Calculated properties

- ordered CoGe$_{0.5}$Si$_{0.5}$ (P2$_{1}$), uniaxial strain ∥ [100]: +2%, transverse dimensions constant: PBEsol strain-induced change in total energy 4.403 meV/atom, uniaxial normal stress (compression negative) 6.135 GPa
- zinc blende InP, biaxial ε$_{∥}$ = -0.5%, (001) plane: PBE strain-induced change in total energy 0.362 meV/atom, mean biaxial stress (tension positive) -0.431 GPa
- ordered CdS$_{0.2}$Te$_{0.8}$ (R3m), -1.6% uniaxial deformation along [11$\bar{2}$0]: PET-OMat-S (machine-learned potential) strain-induced change in total energy 1.084 meV/atom, uniaxial normal stress (compression negative) -0.629 GPa
- MgZn5O6 (P3m1), +3% uniaxial strain along [1-100], other dimensions held: PET-MAD-S 1.6 (machine-learned potential) strain-induced change in total energy 6.767 meV/atom, uniaxial normal stress (compression negative) 6.059 GPa